Simulation summary

* Ir_i in amorphous Hf$_{2}$Si$_{2}$O$_{5}$N$_{2}$, q = +1 e, averaged over the simulation cells: r²SCAN+rVV10 on r²SCAN geometries (remark: not checked against measurements; a learned potential made the glass; a lower path may be missing) barrier to migrate 10 Å from its lowest site 3.17 eV
* an extra Ti atom in organosilicate glass (SiCOH) with one methyl group to each Si, charge +1, mean over cells: DD-PBE0 on r²SCAN geometries (remark: not checked against measurements; the glass is a bond-switching model; a saddle is unconfirmed; an electronic state is unsure; a lower path may be missing) barrier to migrate 10 Å from its lowest site 2.02 eV
* Mo_i in amorphous TiO$_{2}$, q = +6 e, averaged over the simulation cells: DFT (r2SCAN) (remark: not checked against measurements; a learned potential made the glass; a saddle is unconfirmed; a lower path may be missing) barrier to migrate 10 Å from its lowest site 4.22 eV
* an extra Be atom in fluorosilicate glass (SiOF) with 7% F, charge 0, mean over cells: DD-PBE0 on r²SCAN geometries (remark: not checked against measurements; the glass is a bond-switching model; charge or spin leaves the guest in some cells; a lower path may be missing) barrier to migrate 10 Å from its lowest site 4.05 eV
* an extra Ag atom in amorphous La2Si2O7, charge +1, mean over cells: PBEsol on r²SCAN geometries (remark: not checked against measurements; a learned potential made the glass) barrier to migrate 10 Å from its lowest site 1.63 eV
* additional Mn atom in F-doped silica glass (SiOF) with 7% F, q = 0 e, averaged over the simulation cells: PBEsol on r²SCAN geometries (remark: not checked against measurements; the glass is a bond-switching model; charge or spin leaves the guest in some cells) barrier to migrate 10 Å from its lowest site 2.00 eV
* interstitial Pb in a-SiN:H with 20 at.% H, q = 0 e, averaged over the simulation cells: DD-PBE0 on r²SCAN geometries (remark: not checked against measurements; the glass is a bond-switching model; a saddle is unconfirmed; the guest binds to a flaw of the glass in some cells; a lower path may be missing) barrier to migrate 10 Å from its lowest site 3.43 eV
* Ni_i in amorphous ZrSiO$_{4}$, q = 0 e, averaged over the simulation cells: DD-PBE0 on r²SCAN geometries (remark: not checked against measurements; a learned potential made the glass; an electronic state is unsure) barrier to migrate 10 Å from its lowest site 1.89 eV
* Sn_i in amorphous Si$_{2}$N$_{2}$O, q = 0 e, averaged over the simulation cells: r²SCAN+rVV10 on r²SCAN geometries (remark: not checked against measurements; a learned potential made the glass; the guest binds to a flaw of the glass in some cells; an electronic state is unsure) barrier to migrate 10 Å from its lowest site 4.46 eV
* interstitial Ir impurity in hydrogenated silicon carbonitride dielectric (amorphous SiCN:H, [H] = 21 at.%), q = 0 e, averaged over the simulation cells: DFT (r2SCAN) (remark: not checked against measurements; the glass is a bond-switching model; charge or spin leaves the guest in some cells; the guest binds to a flaw of the glass in some cells; the glass settles at the lowest site, which raises the barrier; a lower path may be missing) barrier to migrate 10 Å from its lowest site 5.21 eV
* interstitial Ga impurity in hydrogenated silicon carbonitride dielectric (amorphous SiCN:H, [H] = 21 at.%), q = 0 e, averaged over the simulation cells: DD-PBE0 on r²SCAN geometries (remark: not checked against measurements; the glass is a bond-switching model; the guest binds to a flaw of the glass in some cells; charge or spin leaves the guest in some cells) barrier to migrate 10 Å from its lowest site 2.99 eV
* excess W atom dissolved in methylated organosilicate (SiCOH), one –CH3 per Si, q = 0 e, averaged over the simulation cells: DFT (r2SCAN) (remark: not checked against measurements; the glass is a bond-switching model; a saddle is unconfirmed; a lower path may be missing; an electronic state is unsure) barrier to migrate 10 Å from its lowest site 4.52 eV